Computed values

r2SCAN+rVV10 predicts that K₂Ni(NO₃)₄ (Cc) has a bulk modulus of 26 GPa.
DFT-r2SCAN gives iron arsenide (Fe₁₂As₅) (R32) a bulk modulus of 121 GPa.
DFT-r2SCAN gives the Pd-Cd compound PdCd (P4/mmm) a bulk modulus of 129 GPa.
When KTaO3 (Pm-3m) is measured, the bulk modulus is 235 GPa (cubic perovskite, adiabatic). DFT-r2SCAN predicts that cubic perovskite potassium metatantalate has a bulk modulus of 211 GPa.
DFT-r2SCAN predicts that the La-Ni-In compound La₂Ni₂In (Pbam) has a bulk modulus of 66 GPa.
DFT-r2SCAN predicts that CeRh3B2 (P6/mmm) has a bulk modulus of 220 GPa.
DFT-r2SCAN gives Bi8CuSi7O28 (P1) a bulk modulus of 71 GPa.
DFT-r2SCAN gives AgPS (Pnma) a bulk modulus of 61 GPa.
r2SCAN+rVV10 predicts that NaBiTe2 (R-3m) has a bulk modulus of 32 GPa.
r2SCAN+U+rVV10 gives scandium molybdenum oxide (ScMoO₂) (C2/c) a bulk modulus of 145 GPa.
DFT-r2SCAN predicts that HfTiZnN (Cmcm) has a bulk modulus of 169 GPa.
DFT-r2SCAN gives calcium gallium nitride (Ca₇Ga₃N₂) (Cmmm) a bulk modulus of 49 GPa.
r2SCAN+rVV10 gives Ag₂HgGeTe₃S (Cm) a bulk modulus of 39 GPa.
r2SCAN+U gives CeNi(BO3)2 (R-3) a bulk modulus of 151 GPa.
DFT-r2SCAN predicts that hafnium tantalum boride (HfTa₃B₄) (Pmm2) has a bulk modulus of 271 GPa.
DFT-r2SCAN gives La2MnN3 (P1) a bulk modulus of 126 GPa.